Computed values

* the gas-phase abstraction Zn(C2H5)2 + O → Zn(CH3CH)(C2H5) + OH: PBE0-D3(BJ)//ωB97X-D3(BJ) ΔH_rxn at 298 K -39.4 kJ mol⁻¹
* the gas-phase protolysis CuI + (CH3)2NNH2 → Cu(CH3N(CH3)NH) + HI: PW6B95-D3(BJ)//ωB97X-D3(BJ) (remark: the same calculation in ωB97M-V missed its lab check on transition metals' reaction enthalpies) ΔH_rxn at 298 K 151.8 kJ mol⁻¹
* gas-phase CH3CH2I activation by RhH(CO)3 through oxidative addition to yield RhH(C2H5)I(CO)3: PBE0-D3(BJ)//ωB97X-D3(BJ) (remark: the same calculation in ωB97M-V missed its lab check on transition metals' reaction enthalpies) ΔH_rxn at 298 K -57.5 kJ mol⁻¹
* gas-phase reaction MoOCl4 + Si(OOH)(OSiH3)3 → Mo(OOSi(OSiH3)3)(OH)Cl4, second reactant: a molecular model of a hydroperoxide; surface modeled: silica: PW6B95-D3(BJ)//ωB97X-D3(BJ) (remark: not checked against measurements; the new group bends back onto the metal, which a surface may not allow) ΔH_rxn at 298 K 17.4 kJ mol⁻¹
* gas-phase ligand exchange MoO2(acac)2 + Al(CH3)2Cl → MoO2(acac)Cl + Al(acac)(CH3)2, acac: acetylacetonate: r²SCAN-D4//ωB97X-D3(BJ) (remark: not checked against measurements) ΔH_rxn at 298 K -80.9 kJ mol⁻¹
* the gas-phase abstraction Rh(Me-amd)(CO)2 + Cl → Rh(CH3NC(CH3)NCH2)(CO)2 + HCl, Me-amd: N,N'-dimethylacetamidinate: PW6B95-D3(BJ)//ωB97X-D3(BJ) (remark: the same calculation in ωB97M-V missed its lab check on transition metals' reaction enthalpies) ΔH_rxn at 298 K -79.4 kJ mol⁻¹
* TiH2Br2 + H2 → TiH3Br + HBr (gas-phase protonolysis): PW6B95-D3(BJ)//ωB97X-D3(BJ) (remark: the same calculation in ωB97M-V missed its lab check on transition metals' reaction enthalpies) ΔH_rxn at 298 K 200.0 kJ mol⁻¹
* gas-phase ligand exchange Co(Me-amd)2 + SiH2Cl2 → Co(Me-amd)Cl + SiH2ClN(C(CH3)(NCH3))(CH3), Me-amd: N,N'-dimethylacetamidinate: ωB97M-V//ωB97X-D3(BJ) (remark: not checked against measurements) ΔH_rxn at 298 K -23.5 kJ mol⁻¹, molar Gibbs energy change on reaction at 100 °C and a pressure of 1 bar -30.3 kJ mol⁻¹, molar Gibbs energy change on reaction at 200 °C and a pressure of 1 bar -32.0 kJ mol⁻¹, molar Gibbs energy change on reaction at 300 °C and a pressure of 1 bar -33.7 kJ mol⁻¹, molar Gibbs energy change on reaction at 400 °C and a pressure of 1 bar -35.3 kJ mol⁻¹
* vapor-phase abstraction reaction of Ta(CH3O)5 with fluorine atoms producing Ta(CH3O)4(HCHO) and HF: PW6B95-D3(BJ)//ωB97X-D3(BJ) (remark: the same calculation in ωB97M-V missed its lab check on transition metals' reaction enthalpies) ΔH_rxn at 298 K -174.0 kJ mol⁻¹
* gas-phase reaction WF6 + Si(OH)3(Si(OH)3) → W(Si(OH)3)F5 + SiF(OH)3, second reactant: a molecular model of an oxygen vacancy, which is an Si-Si bond; surface modeled: silica: CCSD(T)//ωB97X-D3(BJ) (remark: not checked against measurements) ΔH_rxn at 298 K -33.2 kJ mol⁻¹
* the gas-phase ligand exchange SiH(CH3)2(N(CH3)2) + SiH4 → SiH2(CH3)(N(CH3)2) + SiH3CH3: PBE0-D3(BJ)//ωB97X-D3(BJ) (remark: not checked against measurements) ΔH_rxn at 298 K 5.9 kJ mol⁻¹
* the gas-phase protolysis TiI4 + PH3 → Ti(PH2)I3 + HI: r²SCAN-D4//ωB97X-D3(BJ) (remark: the same calculation in ωB97M-V missed its lab check on transition metals' reaction enthalpies) ΔH_rxn at 298 K 114.6 kJ mol⁻¹